Simulation summary

an antiparallel bilayer of HfS2 on H-MoTe2 in AbA BaC stacking (sites lettered from the bottom, anions in capitals, strained to a common lattice) was studied in r2SCAN+rVV10 (remark: not checked against measurements; rough, as the gap is nearly or fully closed), where its interlayer gap Δz between the interfacial atomic planes equals 3.350 angstrom, its potential step ΔV (upper minus lower vacuum) equals -102.4 mV, its frequency of the shearing vibration between rigid layers equals 12.4 cm⁻¹, its layer-breathing mode (LBM) frequency for rigid layers equals 27.6 cm⁻¹ and its interlayer electron transfer (bottom to top) equals 3.48 ×10¹² cm⁻².

the AbA BaB configuration of single-layer WSSe atop single-layer WSe₂ with the Se face of the Se-W-S sandwich in contact (stacking order: bottom → top, anions: uppercase, in-plane lattices: strained to match) was studied in LDA (remark: not checked against measurements), where its interlayer gap Δz between the interfacial atomic planes equals 3.075 angstrom, its potential step ΔV (upper minus lower vacuum) equals -687.3 mV, its frequency of the shearing vibration between rigid layers equals 18.7 cm⁻¹ and its layer-breathing mode (LBM) frequency for rigid layers equals 28.4 cm⁻¹.

Within rev-vdW-DF2, the polar Ab Bc configuration of parallel bilayer BN (stacking listed bottom to top, anions in uppercase) (remark: not checked against measurements; sensitive to the choice of valence shells) is found to have an interlayer gap Δz between the interfacial atomic planes of 3.284 angstrom.

Within LDA, a parallel bilayer of MoSe2 in AbA BcB stacking (under a vertical pressure of 8 GPa, sites lettered from the bottom, anions in capitals) (remark: not checked against measurements) is found to have an interlayer gap Δz between the interfacial atomic planes of 2.577 angstrom, a potential step ΔV (upper minus lower vacuum) of -140.5 mV, a frequency of the shearing vibration between rigid layers of 36.8 cm⁻¹, a layer-breathing mode (LBM) frequency for rigid layers of 61.9 cm⁻¹, a VB splitting at K (top two bands) of 173 meV and a ΔV (electrostatic potential averaged over atomic sites, top layer − bottom layer) of -132.4 mV.

a bilayer of α-In2Se3-type Ga2Se3 (fourfold side down) in AbBcA BaAcB stacking (stacking listed bottom to top, anions in uppercase) was studied in optB86b-vdW (remark: not checked against measurements; rough, as the gap is nearly or fully closed; sensitive to the choice of valence shells), where its interlayer gap Δz between the interfacial atomic planes equals 3.164 angstrom.

bilayer PtS₂ stacked AbC AcB with one layer rotated in plane by 180° (with +4% biaxial strain applied, stacking notation starts at the bottom, capitals mark anions) was studied in rev-vdW-DF2 (remark: not checked against measurements; sensitive to the choice of valence shells), where its interlayer gap Δz between the interfacial atomic planes equals 2.690 angstrom.

Within LDA, an antiparallel bilayer of WSi2N4 on MoSi2N4 in AbBcBbA BaAcAaB stacking (stacking order: bottom → top, anions: uppercase, in-plane lattices: strained to match) (remark: not checked against measurements) is found to have an interlayer gap Δz between the interfacial atomic planes of 2.853 angstrom, a potential step ΔV (upper minus lower vacuum) of 0.6 mV, a frequency of the shearing vibration between rigid layers of 23.2 cm⁻¹ and a layer-breathing mode (LBM) frequency for rigid layers of 29.2 cm⁻¹.

a parallel bilayer of H-WTe2 on H-MoTe2 in AbA BcB stacking (stacking order: bottom → top, anions: uppercase, in-plane lattices: strained to match) was studied in r2SCAN+rVV10 (remark: not checked against measurements), where its interlayer gap Δz between the interfacial atomic planes equals 3.590 angstrom, its potential step ΔV (upper minus lower vacuum) equals -14.7 mV, its frequency of the shearing vibration between rigid layers equals 13.3 cm⁻¹, its layer-breathing mode (LBM) frequency for rigid layers equals 22.0 cm⁻¹ and its interlayer electron transfer (bottom to top) equals 0.43 ×10¹² cm⁻².

Within rev-vdW-DF2, an AbbA BccB-stacked parallel InSe bilayer (out-of-plane pressure of 1 GPa, stacking labeled bottom to top, anions in uppercase) (remark: not checked against measurements; sensitive to the choice of valence shells) is found to have an interlayer gap Δz between the interfacial atomic planes of 2.838 angstrom.

a bilayer of H-WSTe (Te-W-S from the bottom) on MoSe2 in AbA BcB stacking (stacking order: bottom → top, anions: uppercase, in-plane lattices: strained to match) was studied in LDA (remark: not checked against measurements), where its interlayer gap Δz between the interfacial atomic planes equals 3.305 angstrom, its potential step ΔV (upper minus lower vacuum) equals -1234.5 mV, its frequency of the shearing vibration between rigid layers equals 15.6 cm⁻¹ and its layer-breathing mode (LBM) frequency for rigid layers equals 26.8 cm⁻¹.

bilayer HfSe₂ stacked AbC AcB with one layer rotated in plane by 180° (out-of-plane pressure of 2 GPa, stacking labeled bottom to top, anions in uppercase) was studied in optB86b-vdW (remark: not checked against measurements; sensitive to the choice of valence shells), where its interlayer gap Δz between the interfacial atomic planes equals 2.889 angstrom.

Within rev-vdW-DF2, a bilayer of WSSe (S-W-Se from the bottom) on MoSe2 in AbA BaB stacking (sites lettered from the bottom, anions in capitals, strained to a common lattice) (remark: not checked against measurements; sensitive to the choice of valence shells) is found to have an interlayer gap Δz between the interfacial atomic planes of 3.109 angstrom.

Within optB86b-vdW, double-layer α-In₂Se₃ with an AbBcA lower layer (4-fold side down) and a BaCcB upper layer (4-fold side up) (out-of-plane pressure of 1 GPa, stacking labeled bottom to top, anions in uppercase) (remark: not checked against measurements; a layer's own planes slip at some shifts, so it may keep its form only by symmetry; sensitive to the choice of valence shells) is found to have an interlayer gap Δz between the interfacial atomic planes of 2.768 angstrom.